First-principles data

With rev-vdW-DF2, we obtain for La2Pt2SiGe3 in No. 38 (remark: doubtful: it includes the strain energy of another functional's geometry) a mixing energy relative to LaPtGe2 and LaPtSi2 in the Cmcm structure of 24.32 meV per atom. With rev-vdW-DF2, we obtain for La2Pt2Si3Ge in Amm2 (remark: doubtful: it includes the strain energy of another functional's geometry) a mixing energy relative to LaPtGe2 and LaPtSi2 in the Cmcm structure of -19.81 meV per atom.